[ωB97M-V/C-PCM//B3LYP-D4] the aqueous cleavage of the Hf-O bond of Hf(OH)F2-OHf(OH)3 (a cluster model of HfO2) by H3PO4, 3 further explicit waters, etchant at 1 mol/L, a path on which the metal first binds the new group (remark: this method missed its lab check; includes the metal's uptake of water; the metal may hold too few waters; forms with a further bridge, which can be much lower, were left out): relative Gibbs energy of the pre-reactive complex (25 °C, separated reactants as zero) = -151.2 kJ/mol, ΔG_TS1 relative to the sum of the isolated reactants (Hf–O bond making, T = 25 °C) = -126.0 kJ/mol, Gibbs free energy of the first intermediate (bond intact, new non-water ligand on the metal) relative to the separated reactants at 25 °C = -205.4 kJ/mol, ΔG(separated reactants → Int2) at 25 °C, with the bond still intact and a new ligand other than water on the metal = -128.4 kJ/mol, Gibbs free energy change from the separated reactants to the product complex at 25 °C = -190.5 kJ/mol